Simulation summary

cubic TiRu4Si3 (#229); r2SCAN; ρ 8.75 g/cm^3; energy above the convex hull of competing phases 9 meV atom⁻¹; energy of cohesion 6.29 eV/atom
trigonal Tl31Ga(P2O7)8 (#143), NM calculation; r2SCAN; ρ 7.42 g/cm^3; energy of cohesion 4.47 eV/atom
cubic Ni2AlSi3 (#224); r2SCAN; ρ 4.78 g/cm^3; energy above the convex hull of competing phases 10 meV atom⁻¹; energy of cohesion 4.95 eV/atom; density of states at the Fermi energy 0.19 per eV per atom
orthorhombic KGe3P3 (#62); r2SCAN+rVV10; ρ 3.47 g/cm^3; energy above the convex hull of competing phases -13 meV atom⁻¹; energy of cohesion 3.65 eV/atom
orthorhombic Mn3Fe3Ga2 (#47); r2SCAN; ρ 7.50 g/cm^3; energy above the convex hull of competing phases 35 meV atom⁻¹; energy of cohesion 3.78 eV/atom; density of states at the Fermi energy 0.40 per eV per atom
BaPd (P63/mmc); r2SCAN; ρ 6.50 g/cm^3; energy above the convex hull of competing phases -20 meV atom⁻¹; energy of cohesion 3.66 eV/atom; density of states at the Fermi energy 0.23 per eV per atom
tetragonal W7Mo4Tc2Pb (#129); r2SCAN+rVV10; ρ 15.01 g/cm^3; energy above the convex hull of competing phases 46 meV atom⁻¹; energy of cohesion 7.04 eV/atom; density of states at the Fermi energy 0.50 per eV per atom
triclinic Bi16CuZr15O56 (#1); r2SCAN; ρ 7.25 g/cm^3; energy of cohesion 5.71 eV/atom
Zr11VO24 (P1); r2SCAN+U; ρ 5.67 g/cm^3; energy above the convex hull of competing phases 21 meV atom⁻¹
HfGe11S24 (P2); r2SCAN+rVV10; ρ 3.39 g/cm^3; energy above the convex hull of competing phases 41 meV atom⁻¹; energy of cohesion 3.95 eV/atom
tetragonal Sc3Sb4 (#129); r2SCAN; ρ 5.79 g/cm^3; energy above the convex hull of competing phases 118 meV atom⁻¹; energy of cohesion 4.01 eV/atom; density of states at the Fermi energy 0.41 per eV per atom
PaC (Fm-3m); r2SCAN; ρ 12.27 g/cm^3; energy above the convex hull of competing phases -52 meV atom⁻¹; energy of cohesion 7.57 eV/atom; density of states at the Fermi energy 0.77 per eV per atom
tetragonal BaPrRu4Si2As2 (#123); r2SCAN; ρ 7.57 g/cm^3; energy above the convex hull of competing phases 13 meV atom⁻¹; density of states at the Fermi energy 0.33 per eV per atom
tetragonal KSrTiTaN4 (#129); r2SCAN; ρ 5.39 g/cm^3; energy of cohesion 5.57 eV/atom
hexagonal EuTl3 (#194); r2SCAN; ρ 11.14 g/cm^3; energy above the convex hull of competing phases 6 meV atom⁻¹; energy of cohesion 2.46 eV/atom; density of states at the Fermi energy 0.66 per eV per atom
monoclinic Ti6CN5 (#12); r2SCAN; ρ 5.33 g/cm^3; energy above the convex hull of competing phases -6 meV atom⁻¹; energy of cohesion 6.78 eV/atom; density of states at the Fermi energy 0.34 per eV per atom